{"formula": "ZnAl2Se3S", "sg": "R-3m", "xc": "hybrid DFT (HSE06)", "calculated least direct gap [eV]": 2.62}
{"formula": "BaRaH4", "sg": "Pmc2_1", "xc": "hybrid DFT (HSE06)", "calculated least direct gap [eV]": 4.29}
{"formula": "zavaritskite (BiOF)", "xc": "hybrid DFT (HSE06)", "calculated least direct gap [eV]": 4.53, "lab value": "band gap = 3.6 eV (direct)"}
{"formula": "guanajuatite (Bi2Se3)", "xc": "hybrid DFT (HSE06)", "calculated least direct gap [eV]": 1.53, "lab value": "Bi2Se3 (rhombohedral, R-3m): band gap = 0.3 eV (single crystal)"}
{"formula": "LiSbO3", "sg": "Pnna", "xc": "hybrid DFT (HSE06)", "calculated least direct gap [eV]": 4.24}
{"formula": "rock-salt SrO", "sg": "Fm-3m", "xc": "hybrid DFT (HSE06)", "calculated least direct gap [eV]": 4.89, "lab value": "smallest direct gap = 5.79 eV (NaCl structure, 2 K, at X)"}
{"formula": "Cs2NaTbCl6", "sg": "Fm-3m", "xc": "hybrid DFT (HSE06)", "remark": "4f levels left out", "calculated least direct gap [eV]": 6.55}
{"formula": "scheelite WSrO4", "xc": "hybrid DFT (HSE06)", "calculated least direct gap [eV]": 6.06}
{"formula": "CdGeO3 ilmenite", "sg": "R-3", "xc": "hybrid DFT (HSE06)", "calculated least direct gap [eV]": 3.52}
{"formula": "Ba3O5C", "sg": "Pnma", "xc": "hybrid DFT (HSE06)", "calculated least direct gap [eV]": 5.16}
{"formula": "WNa4O5", "sg": "C2/c", "xc": "DFT (r2SCAN)", "calculated least direct gap [eV]": 4.39}
{"formula": "InScCsF7", "sg": "Pmma", "xc": "hybrid DFT (HSE06)", "calculated least direct gap [eV]": 6.74}
{"formula": "LiCuNb2S4", "sg": "R-3m", "xc": "DFT (r2SCAN)", "calculated least direct gap [eV]": 1.39}
{"formula": "BAs", "sg": "P63mc", "xc": "hybrid DFT (HSE06)", "calculated least direct gap [eV]": 3.24, "lab value": "BAs (F-43m): smallest direct gap = 4.12 eV (298 K, ellipsometry)"}
{"formula": "Zn3Cs2S4", "sg": "Ibam", "xc": "hybrid DFT (HSE06)", "calculated least direct gap [eV]": 3.99}
{"formula": "Ca3Be4Zn2As6", "sg": "P-3m1", "xc": "hybrid DFT (HSE06)", "calculated least direct gap [eV]": 2.12}